DFT results

FeCoB2 (No. 26); LDA (remark: doubtful: it includes the strain energy of another functional's geometry); excess enthalpy over a mechanical mixture of Pnma FeB and Pnma CoB: 17.43 meV per atom